DFT results

formula; space group; system; theory; remark; net spin moment of the cell [μB]; largest spin moment on one atom [μB]
chalcopyrite MgSiP2; I-42d; Hf substituting for Mg, 1 in 10; SOGGA; doubtful: the moment doesn't fit the electron count, so bands are partly filled on this k-mesh; 1.335; 0.500